Compound & System & Functional & Remark & Result \\
\hline
self-trapped holes (a peroxide at charge +2) in amorphous InGaZnO4 of low density (4.75 g/cm³) & mean over sites at the top of the valence band & DFT-HSE06 & a learned potential made the glass; not checked against measurements, and a related check on crystals missed & transition level below conduction band (+2/0) 1.92 eV; transition level above valence band (+2/0) 0.69 eV \\
amorphous In-Ga-Zn oxide (In:Ga:Zn = 5:1:6) & O atom (bonded to 2 In and 1 Zn; 3.11 Å from the defect) at an O vacancy holding one H (charge -1; as H on metal; the missing O was bonded to 1 In, 1 Ga and 2 Zn; nearest metals Zn at 2.0 Å, In at 2.1 Å, Zn at 2.3 Å, Ga at 2.4 Å and Zn at 2.9 Å) & DFT-r2SCAN & not checked against measurements; a learned potential made the glass; it may ionize in a larger cell; metals trap two of the electrons, and in HSE06 such forms are almost never as stable as charge +1; without the cell's charged background, about 0.2 eV higher per unit of positive charge; with the core hole its sign may differ & initial-state O 1s binding-energy shift (relative to its element's mean in the defect-free film) -0.49 eV; initial-state O 1s binding-energy shift (relative to the same atom without the defect) 0.19 eV \\